Co2 Ni1 Ru2 Si10 (space group R3m)
functional: CHGNet 0.3.0 (machine-learned potential)
average volume per atom: 13.9 A^3/atom

chalcopyrite copper indium diselenide, (001) in-plane biaxial strain of +0.75%
functional: PBEsol
lowest Γ-point phonon frequency excluding acoustic modes (imaginary reported as negative): 56.51 1/cm

Hf3 N8 Zr5 (space group P-6m2), P-6m2 ordering, 38% unlike pairs
functional: LDA
average volume per atom: 11.4 A^3/atom

Fe3 In1 O6 (space group R3), (0001) in-plane biaxial strain of -1.5%
functional: PBEsol
net magnetic moment μ: 0.50 Bohr magnetons per atom